Simulation summary

Q: What does transition-state theory on rev-vdW-DF2//r2SCAN+rVV10 give for the reaction [C2H3O2]* + MoCl5 → Cl* + [C2H3O2]MoCl4* at a full inhibitor layer of acetic acid (bound by AcOH → C2H3O2* + ½ H2; 7.4 per nm²), less one molecule per cell, on clean W(110) surface (1.48 nm² cell, gas at 10 Pa) (remark: not checked against measurements; an upper limit; each molecule is taken to wait as the bound ion; from a constrained structure, not a true saddle; the adsorbed precursor is ionized, so this holds only at about one per cell; the final products' energy is unknown; the true top may be higher; with estimated vibrations)?
A: The log10(net TOF / s⁻¹) at 250 °C, without competing reactions is -19.2, the log10(net TOF / s⁻¹) at 400 °C, without competing reactions is -13.7 and the log10(net TOF / s⁻¹) at 550 °C, without competing reactions is -11.5.

Task: estimate the r2SCAN molecular dynamics result for the recoil ejection of F from the surface of Si(100)-(2×1), with one Cl on each dimer atom, then modified (Cl replaced by F: 3.4 per nm²) (kick along the outward normal to the F atom, which has 1 F-Si bond to the surface and lies 0.42 Å below the highest atom, 1.18 nm² cell at 0 K) (remark: this method missed its lab check on differences between elements' cohesive energies; from the kinematics of one elastic head-on hit from behind, so not a sputtering threshold).
Answer: kinematic minimum of the He ion energy for producing the threshold recoil 11.7 eV, kinematic minimum of the Ne ion energy for producing the threshold recoil 6.75 eV, kinematic minimum of the Ar ion energy for producing the threshold recoil 7.72 eV, kinematic minimum of the Kr ion energy for producing the threshold recoil 11.2 eV, kinematic minimum of the Xe ion energy for producing the threshold recoil 15.3 eV and threshold electron energy for knock-on ejection 55.4 keV

Task: estimate the r2SCAN+rVV10 on rescaled r2SCAN geometries result for the P_i defect in Ir (Fm-3m, No. 225) (under 1 bar each of PH3 and H2, if no compound forms) (remark: not checked against measurements; the small cell strains the interstitial, raising its energy).
Answer: log10 of the equilibrium concentration of dissolved P in atoms per host atom at 100 °C -42.9, log10 of the equilibrium concentration of dissolved P in atoms per host atom at 400 °C -23.7 and log10 of the equilibrium concentration of dissolved P in atoms per host atom at 800 °C -14.6

Q: What does PBEsol (partly with r2SCAN force constants) + T-matrix and Boltzmann transport give for a vanadium-for-zinc substitution in ZnInGaO4 (R3m, No. 160) (ordered model, charge +3, no free-carrier scattering, averaged over directions) (remark: the same calculation in r2SCAN missed its lab check on dopants that give free carriers; the defect's scattering is probably a little low; the real, disordered material conducts heat much less well)?
A: The κ_L at 300 K with 1 × 10¹⁷ defects/cm³ is 23.2 W m⁻¹ K⁻¹, the lattice thermal conductivity at 300 K for a defect concentration of 1 × 10¹⁸ cm⁻³ is 23.1 W m⁻¹ K⁻¹, the lattice thermal conductivity (LTC) with 1 × 10^19 defects/cm^3 at T = 300 K is 21.9 W m⁻¹ K⁻¹, the k_ph (300 K, defect conc. 1e20 cm⁻³) is 16.8 W m⁻¹ K⁻¹ and the κ_ph (T = 300 K, n_def = 1 × 10²¹ cm⁻³) is 9.03 W m⁻¹ K⁻¹.

Q: What does RPBE give for Cu self-diffusion along the Σ13 (320)[001] symmetric tilt grain boundary in fcc Cu (remark: the same calculation in r2SCAN missed its lab check)?
A: The activation enthalpy of diffusion in the [001] direction, including any defect formation enthalpy is 0.58 eV.

Task: estimate the HISS result for regular bond between two germanium atoms near the Ge(001)/GeO2 interface (1.1 Å into the Ge from interface 1, total charge 0, reaction: Ge-Ge + HF → Ge-F + H-Ge) (remark: one path at one site in one model; not checked against measurements).
Answer: barrier for the forward reaction 2.78 eV, reverse activation energy 1.39 eV and reaction energy 1.39 eV

Q: What does r2SCAN+rVV10 give for the reaction Si-O + H2O → Si-OH + H-O of one molecule with one Si-O bond in low-density SiO2 glass (at one 1.63 Å bond picked for a low transition state, with the attacked Si bonded to 4 O, and the leaving O to 2 Si at an angle of 125° to the bond, at the transition state) (remark: the glass is a bond-switching model)?
A: The q_Bader(attacked Si) is 3.26 e, the net Bader charge on the departing O is -1.55 e, the Bader charge of the oxygen from the molecule is -1.39 e and the transferred-H Bader charge is 0.66 e.

Q: What does RPBE//r2SCAN+rVV10 give for the etch step *RuCl2 + *Cl → RuCl3(g) (the Ru is an adatom, and takes Cl from the terrace) on Cl-covered Ru(0001) (4.0 Cl atoms per nm² on the terrace) (1.01 nm² cell) (remark: not checked against measurements; a structure isn't fully relaxed)?
A: The reaction energy to the adsorbed product in its lowest form found is 1.01 eV.

Q: What does PBEsol on HSE06 geometries give for a Si vacancy with added 4 H (charge 0; 1.9 Å into the 4H-SiC from the interface; nearest its centre are H at 1.0 Å, H at 1.0 Å and H at 1.2 Å) in a stack of nitrided SiO2 on 4H-SiC(11-20) (remark: atoms' shifts narrowly missed their lab check; one small model of the interface)?
A: The mean defect-induced chemical shift of the silicon 2p binding energy (initial state, 2 atoms at 3.1 Å from the defect centre) is -0.07 eV, the defect-induced initial-state C 1s CLS of a single atom at 3.1 Å from the centre of the defect is 0.07 eV, the defect-induced initial-state Si 2p CLS of a single atom at 3.2 Å from the centre of the defect is -0.14 eV, the defect-induced initial-state O 1s CLS of a single atom at 3.2 Å from the centre of the defect is 0.11 eV, the mean defect-induced chemical shift of the silicon 2p binding energy (initial state, 4 atoms at 3.3 Å from the defect centre) is -0.15 eV and the defect-induced initial-state Si 2p CLS of a single atom at 3.4 Å from the centre of the defect is -0.07 eV.

Q: What does PBEsol ΔSCF on r2SCAN+rVV10 geometries give for a surface Hf atom (bonded to 6 O, and to Cl of the adsorbate; 1.1 Å below the adsorbate-free surface's top heavy atom) beside reacted SiMe3Cl (split into C3H9Si (on O) and Cl (on Hf)) on (001)-oriented monoclinic HfO2 after surface hydroxylation (7.6 × 10¹⁴ OH/cm² in bridging sites) (coverage 0.95 per nm²) (remark: its lab check passed, but had no case like this; its calibration, in a metal, may not carry over; other products may be lower; less sure for a transition metal in a compound)?
A: The E_B(Hf 4f7/2) (adsorbate-free surface E_vac = 0, calibrated to one experimental line) is 20.91 eV.

Q: What does ωB97M-V//PBE0-D3(BJ) give for the gas-phase reaction ReCl6 → ReCl5 + Cl (remark: spin-orbit coupling is treated only roughly)?
A: The enthalpy of bond dissociation at 298 K is 94.2 kJ mol⁻¹, the ΔG (298 K, 1 bar) is 52 kJ mol⁻¹, the ΔG (500 K, 1 bar) is 23 kJ mol⁻¹ and the ΔG (700 K, 1 bar) is -6 kJ mol⁻¹.

Q: What does PBEsol on rescaled r2SCAN geometries give for a free-standing 0.16 nm thick (100) film of Mo (Im-3m, No. 229) (1 atomic layer) (remark: this method missed its lab check on elements' work functions; the relaxation wasn't fully converged)?
A: The work function Φ is 4.26 eV.

Task: estimate the binary-encounter-Bethe (BEB) theory on Hartree-Fock orbitals with an ωB97M-V threshold result for gaseous SnCl2(OH)2 (name: dichlorodihydroxotin) (remark: not checked against measurements).
Answer: Maxwell-averaged electron ionisation rate coefficient ⟨σv⟩ at T_e = 2 eV 1.1e-16 m³/s, Maxwell-averaged electron ionisation rate coefficient ⟨σv⟩ at T_e = 3 eV 1.3e-15 m³/s, Maxwell-averaged electron ionisation rate coefficient ⟨σv⟩ at T_e = 5 eV 1.2e-14 m³/s and Maxwell-averaged electron ionisation rate coefficient ⟨σv⟩ at T_e = 10 eV 7.2e-14 m³/s

Q: What does optB88-vdW//rev-vdW-DF2 give for the SiH2CH2CHCH2* → CH2CHCH2* + SiH2* reaction on silicon-terminated IrSi(011) (axes b < a < c) (remark: the same calculation in rev-vdW-DF2 missed its lab check)?
A: The activation barrier relative to the adsorbed reactant is 0.54 eV.

Task: estimate the HSE06 on r2SCAN geometries result for an O atom (bonded to 2 In and 3 Zn; to 2 In and 2 Zn without the defect; 3.79 Å from the defect) at interstitial H (charge -1; as a hydroxyl; nearest metals Zn at 2.2 Å, Zn at 2.3 Å, In at 2.5 Å, In at 2.6 Å and In at 2.6 Å) in amorphous oxide of In and Zn in the atomic ratio 1:3 (remark: such values missed their lab check; a learned potential made the glass; it may ionize in a larger cell; metals trap two of the electrons, and in HSE06 such forms are almost never as stable as charge +1; includes a lasting rearrangement of the glass; the sign means little, as η is near 1).
Answer: ¹⁷O C_Q -1.48 MHz

Q: What does r2SCAN give for the Si_i defect in cubic Sc2O3?
A: The net atomic charge of Si from Bader analysis, defect charge state +4 is 3.30 e, the net atomic charge of Si from Bader analysis, defect charge state +2 is 1.91 e, the net atomic charge of Si from Bader analysis, defect charge state 0 is 0.75 e, the net atomic charge of Si from Bader analysis, defect charge state -1 is 0.37 e and the net atomic charge of Si from Bader analysis, defect charge state -2 is -0.16 e.